Ta2Si (I4/mcm), free-standing 0.84 nm diameter [110] nanowire, 30 atoms per repeat, as Ta20Si10 by RPBE on rescaled r²SCAN geometries (remark: partly reconstructed from the ideal cut) => density of states at the Fermi level 0.565 states/(eV atom)
Ir (Fm-3m, #225), Sb randomly substituted for Ir, 2.9 defects per 100 lattice sites by r²SCAN on PBEsol geometries => density of states at the Fermi level 0.85 states/(eV atom)
Al3Sc (Pm-3m), free-standing 1.3 nm thick (110) film, 9 atomic layers, both faces Al-terminated, with 4.2 H atoms/nm² adsorbed in an ordered layer on the top face by RPBE on rescaled r²SCAN geometries => density of states at the Fermi level (per atom of the conductor) 0.436 states/(eV atom)
NbAs (I41md, #109), self-supporting film (orientation (112), thickness 1.13 nm), non-symmetric slab, 10 layers of atoms, niobium-terminated upper face decorated with ordered oxygen adatoms at an areal density of 3.2 nm⁻² by PBEsol + non-self-consistent spin-orbit coupling on rescaled r²SCAN geometries (remark: functionals differ widely on its moments) => density of states at the Fermi level (per atom of the conductor) 0.494 states/(eV atom)
NiAl (Pm-3m, #221), Ar randomly substituted for Al, 2.8 defects per 100 lattice sites, i.e. 6% of the Al sublattice by DFT-PBEsol (remark: many defects may have changed form on relaxing) => density of states at the Fermi level 0.42 states/(eV atom)
Os2Al3 (I4/mmm, #139), free-standing [100] NW (diameter 1.06 nm), 20 atoms per unit cell, composition Al12Os8 by DFT (r2SCAN) (remark: magnetic here, unlike the bulk, perhaps spuriously; functionals differ widely on its moments) => density of states at the Fermi level 0.436 states/(eV atom)
Pt2Al3 (P-3m1, #164), self-supporting film (orientation (10-10), thickness 2.99 nm), 25-atomic-layer slab with two Al-terminated surfaces by RPBE on rescaled r²SCAN geometries => density of states at the Fermi level 0.159 states/(eV atom)
CoAl (Pm-3m), free-standing 2.11 nm diameter [100] nanowire, 88 atoms per repeat, as Al44Co44 by DFT-PBEsol (remark: another spin state competes) => density of states at the Fermi level 0.552 states/(eV atom)
TiSi2 (Fddd), randomly placed Nb atoms on Ti sites, 11.9 per 100 lattice sites, or 36% of the Ti sites by r²SCAN on PBEsol geometries => density of states at the Fermi level 0.18 states/(eV atom)
Ta2N (P-3m1), free-standing 0.71 nm thick (10-10) film, 8 atomic layers, both faces Ta-terminated and cut 0.89 Å above the next Ta layer by PBEsol on rescaled r²SCAN geometries (remark: functionals differ widely on its moments) => density of states at the Fermi level 0.786 states/(eV atom)
Ni2Al3 (P-3m1), free-standing 0.84 nm diameter [0001] nanowire, 20 atoms per repeat, as Al12Ni8 by RPBE on rescaled r²SCAN geometries => density of states at the Fermi level 0.798 states/(eV atom)
Al (Fm-3m, #225), Zn randomly substituted for Al, 25.0 defects per 100 lattice sites by LDA on PBEsol geometries => density of states at the Fermi level 0.38 states/(eV atom)
ScAl (Pm-3m, #221), free-standing [100] NW (diameter 1.08 nm), 16 atoms per unit cell, composition Al8Sc8 by PBEsol on rescaled r²SCAN geometries (remark: functionals differ widely on its moments; its moments gain little, and may vanish with more k-points) => density of states at the Fermi level 0.875 states/(eV atom)
Ag (Fm-3m, #225), free-standing [110] NW (diameter 2.29 nm), 69 atoms/cell by DFT (r2SCAN) => density of states at the Fermi level 0.300 states/(eV atom)
Cu2Al3 (P-3m1, #164), self-supporting film (orientation (10-10), thickness 1.84 nm), 16-atomic-layer slab with two Al-terminated surfaces by PBEsol on rescaled r²SCAN geometries => density of states at the Fermi level 0.359 states/(eV atom)
TaN (P-6m2, #187), self-supporting film (orientation (0001), thickness 1.3 nm), 9 atomic planes, Ta termination on each side, ordered O adsorption on the top surface at 6.7 atoms nm⁻² by RPBE on rescaled r²SCAN geometries (remark: a slightly lower magnetic state may exist) => density of states at the Fermi level (per atom of the conductor) 0.338 states/(eV atom)
PtAl2 (Fm-3m, #225), self-supporting film (orientation (110), thickness 1.25 nm), thickness of 6 atomic planes by DFT (r2SCAN) => density of states at the Fermi level 0.426 states/(eV atom)
Cu (Fm-3m, #225), Nb randomly substituted for Cu, 12.0 defects per 100 lattice sites by DFT-PBEsol => density of states at the Fermi level 0.49 states/(eV atom)
ZrN (Fm-3m), randomly placed W atoms on Zr sites, 2.9 per 100 lattice sites, or 6% of the Zr sites by LDA on PBEsol geometries => density of states at the Fermi level 0.32 states/(eV atom)
TiN (Fm-3m), randomly placed B atoms on N sites, 2.9 per 100 lattice sites, or 6% of the N sites by LDA on PBEsol geometries => density of states at the Fermi level 0.39 states/(eV atom)
MoSi2 (I4/mmm, #139), self-supporting film (orientation (101), thickness 1.19 nm), 12 atomic planes, both surfaces ending in Si 0.99 Å above the adjacent Mo plane as cut, ordered F overlayer adsorbed on the upper surface at a coverage of 7.4 atoms nm⁻² by RPBE on rescaled r²SCAN geometries => density of states at the Fermi level (per atom of the conductor) 0.293 states/(eV atom)
RuSi (Pm-3m, #221), self-supporting film (orientation (110), thickness 1.44 nm), thickness of 7 atomic planes by PBEsol on rescaled r²SCAN geometries => density of states at the Fermi level 0.273 states/(eV atom)
HfSi2 (Cmcm, #63), free-standing [100] NW (diameter 1.48 nm), 39 atoms per unit cell, composition Hf13Si26 by DFT (r2SCAN) (remark: partly reconstructed from the ideal cut) => density of states at the Fermi level 0.356 states/(eV atom)
CoSi2 (Fm-3m, #225), S randomly substituted for Si, 2.9 defects per 100 lattice sites, i.e. 4% of the Si sublattice by r²SCAN on PBEsol geometries => density of states at the Fermi level 0.28 states/(eV atom)